Q: What does HSE06 ΔSCF on r2SCAN+rVV10 geometries give for a Cl atom (in C2H6ClSi; bonded to Si) of reacted SiMe3Cl (split into C2H6ClSi (on C) and CH3 (on C)) on clean diamond(100) in the symmetric-dimer (2×1) structure (adsorbed at an areal density of 0.99/nm²) (remark: not checked against measurements; other products may be lower)?
A: The core-level Cl 2p3/2 binding-energy shift (relative to Cl bonded to Si in gaseous SiMe3Cl) is -0.56 eV.